Computed values

Q: What does r2SCAN+rVV10 on rescaled rev-vdW-DF2 geometries give for S replacing one Si atom in the outermost atomic layer of the Si-terminated (112) surface of tetragonal WSi2 (S relaxes off the site) (remark: the same calculation in rev-vdW-DF2 missed its lab check on pure metals)?
A: The substitution energy (S taken from gaseous H2S minus H2, Si returned to solid Si) is -0.61 eV and the segregation energy (from the like site 4.4 Å deep, negative if this site is favored) is -1.82 eV.

Q: What does rev-vdW-DF2 give for Ag_Al in RhAl(110) (top surface layer, Al/Rh-terminated) (remark: this method missed its lab check on pure metals)?
A: The substitution energy (Ag taken from solid Ag, Al returned to solid Al) is 1.90 eV and the segregation energy (from the like site 4.3 Å deep, negative if this site is favored) is -0.86 eV.

Task: estimate the RPBE on rescaled rev-vdW-DF2 geometries result for the Nb_Ru defect 4.3 Å beneath the Al-terminated (100) surface of RuAl (remark: the same calculation in rev-vdW-DF2 missed its lab check on pure metals).
Answer: substitution energy (Nb taken from solid Nb, Ru returned to solid Ru) 0.47 eV

Q: What does BEEF-vdW on rescaled rev-vdW-DF2 geometries give for As in place of one Si atom in the top plane of the Si-terminated MnP-type RhSi(011) surface (axes b < a < c) (remark: the same calculation in rev-vdW-DF2 missed its lab check on pure metals)?
A: The substitution energy (As taken from gaseous AsH3 minus 3/2 H2, Si returned to solid Si) is -0.77 eV and the segregation energy (from the like site 4.2 Å deep, negative if this site is favored) is -0.81 eV.

Q: What does BEEF-vdW on rescaled rev-vdW-DF2 geometries give for the Si-terminated C54-TiSi2(111) slab with one Hf-for-Si substitution in its top atomic layer (axes a < b < c, Hf relaxes off the site) (remark: the same calculation in rev-vdW-DF2 missed its lab check on pure metals; the clean surface is partly reconstructed)?
A: The substitution energy (Hf taken from solid Hf, Si returned to solid Si) is 1.16 eV and the segregation energy (from the like site 4.4 Å deep, negative if this site is favored) is -0.09 eV.

Q: What does rev-vdW-DF2 give for a single Ru-for-Si substitution in the terminating Co/Si plane of CoSi2(110) (remark: this method missed its lab check on pure metals; metastable, as a structure with a displaced host atom lies lower)?
A: The substitution energy (Ru taken from solid Ru, Si returned to solid Si) is 1.34 eV and the segregation energy (from the like site 3.8 Å deep, negative if this site is favored) is 0.50 eV.

Task: estimate the BEEF-vdW on rescaled rev-vdW-DF2 geometries result for Ge in place of one Cu atom 1.8 Å below the Cu(100) surface (remark: the same calculation in rev-vdW-DF2 missed its lab check on pure metals).
Answer: substitution energy (Ge taken from solid Ge, Cu returned to solid Cu) 0.18 eV and segregation energy (from the like site 5.4 Å deep, negative if this site is favored) 0.17 eV

Task: estimate the RPBE on rescaled rev-vdW-DF2 geometries result for a single B impurity on a lattice site in the uppermost plane of the stepped (10-15) surface of Ru (remark: the same calculation in rev-vdW-DF2 missed its lab check on pure metals).
Answer: substitution energy (B taken from gaseous BH3 minus 3/2 H2, Ru returned to solid Ru) -0.99 eV and segregation energy (from the like site 3.9 Å deep, negative if this site is favored) -2.05 eV

Task: estimate the RPBE on rescaled rev-vdW-DF2 geometries result for molybdenum incorporated at one Si lattice site 1.9 Å beneath the TaSi2(10-12) surface (Si-terminated) (remark: the same calculation in rev-vdW-DF2 missed its lab check on pure metals).
Answer: substitution energy (Mo taken from solid Mo, Si returned to solid Si) 1.77 eV and segregation energy (from the like site 4.2 Å deep, negative if this site is favored) -0.28 eV

Task: estimate the BEEF-vdW on rescaled rev-vdW-DF2 geometries result for one Al atom filling a single Co vacancy 3.0 Å beneath the Co/Si-terminated (100) facet of CoSi (remark: the same calculation in rev-vdW-DF2 missed its lab check on pure metals; the clean slab may be magnetic).
Answer: substitution energy (Al taken from solid Al, Co returned to ferromagnetic solid Co) 1.24 eV

Task: estimate the rev-vdW-DF2 result for substitutional F at a lattice site 4.0 Å below the ferromagnetic Co(0001) surface (remark: this method missed its lab check on pure metals).
Answer: substitution energy (F taken from gaseous HF minus ½ H2, Co returned to ferromagnetic solid Co) 3.24 eV

Task: estimate the rev-vdW-DF2 result for the O_Nb defect 4.1 Å beneath the Si-terminated (10-12) surface of NbSi2 (O relaxes off the site) (remark: this method missed its lab check on pure metals).
Answer: substitution energy (O taken from gaseous H2O minus H2, Nb returned to solid Nb) 4.01 eV

Task: estimate the RPBE on rescaled rev-vdW-DF2 geometries result for magnesium incorporated at one Si lattice site 4.5 Å beneath the IrSi(011) surface (Si-terminated) (axes b < a < c) (remark: the same calculation in rev-vdW-DF2 missed its lab check on pure metals; a whole plane shifted sideways, so it may depend on the slab's size).
Answer: substitution energy (Mg taken from solid Mg, Si returned to solid Si) 1.58 eV

Q: What does r2SCAN+rVV10 on rescaled rev-vdW-DF2 geometries give for F in place of one N atom in the top plane of the N-terminated ε-TaN(10-11) surface (remark: the same calculation in rev-vdW-DF2 missed its lab check on pure metals; metastable, as the impurity lies lower away from the site)?
A: The substitution energy (F taken from gaseous HF minus ½ H2, N returned to gaseous NH3 minus 3/2 H2) is 0.53 eV and the segregation energy (from the like site 4.8 Å deep, negative if this site is favored) is -3.02 eV.

Task: estimate the r2SCAN+rVV10 on rescaled rev-vdW-DF2 geometries result for Cl in place of one Mo atom 0.7 Å below the stepped Mo(321) surface (Cl relaxes off the site) (remark: the same calculation in rev-vdW-DF2 missed its lab check on pure metals; run without spin, though it may be magnetic; metastable, as the impurity lies lower away from the site).
Answer: substitution energy (Cl taken from gaseous HCl minus ½ H2, Mo returned to solid Mo) -0.81 eV and segregation energy (from the like site 4.0 Å deep, negative if this site is favored) -4.91 eV

Q: What does rev-vdW-DF2 give for the Si-terminated tetragonal MoSi2(112) surface with one Si atom at 0.5 Å depth replaced by Mg (remark: this method missed its lab check on pure metals)?
A: The substitution energy (Mg taken from solid Mg, Si returned to solid Si) is -0.07 eV and the segregation energy (from the like site 4.4 Å deep, negative if this site is favored) is -1.45 eV.